First-principles data

Formula, Space group, Case, Theory, Remark, Separation of the ruthenium–silicon neighbours most extended by the load when sheared to 14% strain [Å], Separation of the ruthenium–silicon neighbours most extended by the load when sheared to 17.5% strain [Å], Separation of the ruthenium–silicon neighbours most extended by the load when sheared to 21% strain [Å], Separation of the ruthenium–silicon neighbours most extended by the load when sheared to 24.5% strain [Å], Separation of the ruthenium–silicon neighbours most extended by the load when sheared to 28% strain [Å], Separation of the ruthenium–silicon neighbours most extended by the load when sheared to 31.5% strain [Å]
RuSi, "Pm-3m, No. 221", "under (112)[11-1] shear, all other stress components relaxed", r²SCAN, past the first instability in r2SCAN, 2.753, 2.826, 2.904, 2.985, 3.071, 3.157